## Al3NiY3 in P-1
r²SCAN+rVV10 results
electronic density of states near the Fermi level (within about 0.4 eV): 0.786 states/eV per atom

## Pd3HfSc2Ge3 in Amm2
DFT (PBEsol) results
electronic density of states near the Fermi level (within about 0.2 eV): 0.630 states/eV per atom

## Ba3Ti2MnO9 in P-3m1, neutral O interstitial, 45-atom cell
vdW-DF2 results
calculated max. energy gap near EF: 1.134 eV
calculated electronic gap between occupied and empty levels: 1.134 eV

## RhSbS3 in P2_1/m
HISS results
calculated energy gap: 0.99 eV

## Pt6Fe4WMo in I4/mmm
PET-OMat-S (machine-learned potential) results
ΔEf: -0.24 eV/atom

## ScRbGeBr6 in P312, (11-20)-oriented surface, 10.5 Å film
DFT (PBEsol) results
mean NN distance: 2.656 angstrom
slab thickness between the outermost nuclei: 10.55 angstrom
min. internuclear distance: 2.468 angstrom

## CuKS in P6_3/mmc, neutral vacancy on the copper sublattice, 24-atom cell
DFT-LDA results
calculated max. energy gap near EF: 0.801 eV
calculated electronic gap between occupied and empty levels: 0.000 eV

## ZnCu2IrSc4 in R-3m, (10-10)-oriented surface, 5.3 Å film
rev-vdW-DF2 results
remark: doubtful: it includes the strain energy of another functional's geometry
E_surf: 1.68 J m-2

## MnFe15 in Pm-3m
MS-B86bl results
remark: doubtful
electronic density of states near the Fermi level (within about 0.4 eV): 0.883 states/eV per atom
spin polarization ratio near the Fermi energy: 9.28 %
largest atomic spin magnetic moment: 2.436 Bohr magnetons

## ZnCsBr3 in C2/m
GAM results
orientationally averaged electronic relative permittivity εr,∞: 2.878
orientationally averaged refractive index in the long-wavelength limit: 1.696

## US2Cl2 in R-3m
HSE06+D3(BJ) results
me*: 3.28 m_0

## D022 vanadium trialuminide in I4/mmm, gold-on-vanadium substitution, 11.1% Au
DFT (r2SCAN) results
unit-cell parameter a: 3.790 angstrom
lattice parameter c: 8.159 angstrom
doped-site bond distance d_avg, averaged over the 12 nearest neighbours: 2.794 angstrom
volumetric strain based on volume per atom: 1.452 %

## Ni3Pd in R-3m, (10-10)-oriented surface, 5.9 Å film
hybrid DFT (HSE06) results
calculated energy gap: 0.00 eV

## BeZn2Te3 in Imm2, (100) surface, 8.4 Å film
DFT (r2SCAN) results
ionization potential (IP): 5.50 eV

## Mo2TaSi2C5 in P3m1, neutral lithium at an interstitial site, 40-atom cell
DFT (PBEsol) results
electronic density of states near the Fermi level (within about 0.4 eV): 0.456 states/eV per atom

## BiLiCs2 in Cmcm, tellurium-on-bismuth substitution, 1 in 8
DFT-LDA results
remark: doubtful: it includes the strain energy of another functional's geometry
substitution energy E_sub: -1.01 eV

## SnCuSb in P3m1, (11-20)-oriented surface, 4.0 Å film
DFT (PBEsol) results
E_surf: 0.58 J m-2

## In2AlP3 in Cmc21, (110) surface, 4.0 Å film
DFT (PBEsol) results
ionization potential (IP): 5.71 eV

## rutile vanadium dioxide, (101)-oriented surface, 9.5 Å film
WC results
electronic density of states near the Fermi level (within about 0.2 eV): 0.330 states/eV per atom
spin polarization ratio near the Fermi energy: 93.49 %
largest atomic spin magnetic moment: 1.441 Bohr magnetons

## WTaN in P4/nmm, (100)-oriented surface, 7.7 Å film
hybrid DFT (HSE06) results
calculated energy gap: 0.00 eV

## Ag3Sn4 in C2/m, (001) surface, 11.1 Å film
HSE12s results
electronic density of states near the Fermi level (within about 0.2 eV): 0.303 states/eV per atom

## MoW2Nb2 in Fmm2, (110)-oriented surface, 7.8 Å film
DFT (PBEsol) results
workfunction: 4.10 eV

## AsP, lead-on-arsenic substitution in a sheet, 1 in 16
TASK results
remark: doubtful: a missing or small moment may come from starting with too little spin, or none
calculated max. energy gap near EF: 1.972 eV
calculated electronic gap between occupied and empty levels: 0.000 eV

## Nb2ZrN in P4/nmm
DFT-LDA results
electronic density of states near the Fermi level (within about 0.2 eV): 0.736 states/eV per atom